Formula; Symmetry; Functional; Bulk modulus [GPa]
CuZr3P8O28; P1, triclinic; r²SCAN; 32